DFT results

C10H10N2O2 in P21/c by r2SCAN+rVV10 => magnitude of C_Q(N) 4.56 MHz, highest-frequency N NQR line 3.93 MHz
LaHfF7 in P21 by r²SCAN => magnitude of C_Q(Hf) 268 MHz, highest-frequency Hf NQR line 54.2 MHz
La3Pt2In3 in P-62m by r²SCAN => magnitude of C_Q(In) 175 MHz, highest-frequency In NQR line 28.7 MHz
Na2LiInI6 in R3 by r2SCAN+rVV10 => magnitude of C_Q(In) 6.59 MHz, highest-frequency In NQR line 1.10 MHz